1. single Zr-for-W substitution 1.2 Å under the terminating Si plane of tetragonal WSi2(112): rev-vdW-DF2 vertical offset of Zr above the highest atoms of the clean substrate -0.87 Å, deviation of the zirconium atom from the regular lattice position 0.34 Å, Zr–Si nearest-neighbour distance 2.66 Å, Bader charge on Zr 1.21 e, largest host-lattice atomic displacement u_max 0.31 Å
2. Zr in place of one Ti atom 0.2 Å below the Si/Ti-terminated Ti5Si3(0001) surface: rev-vdW-DF2 vertical offset of Zr above the highest atoms of the clean substrate 0.00 Å, deviation of the zirconium atom from the regular lattice position 0.19 Å, Zr–Si nearest-neighbour distance 2.62 Å, Zr–Ti nearest-neighbour distance 3.03 Å, Bader charge on Zr 1.01 e, largest host-lattice atomic displacement u_max 0.11 Å